{"formula": "initially bare tetragonal SrTiO3(001), SrO-ended, after replacing 14.9 O per nm² by S", "case": "surface unit cell of 1.21 nm²", "xc": "r2SCAN+rVV10", "remark": "a rebuilt layer, which a real surface needn't reach; from a provisional projection; the slab may be too thin", "mean S-Sr ICOHP (added S bonded to 3 Sr and 1 Ti, with at least one of those over 0.6 Å above it) [eV]": -0.93, "mean S-Sr bond order ICOBI (added S bonded to 3 Sr and 1 Ti, with at least one of those over 0.6 Å above it)": 0.14, "mean S-Ti ICOHP (added S bonded to 3 Sr and 1 Ti, with at least one of those over 0.6 Å above it) [eV]": -4.18, "mean S-Ti bond order ICOBI (added S bonded to 3 Sr and 1 Ti, with at least one of those over 0.6 Å above it)": 1.01}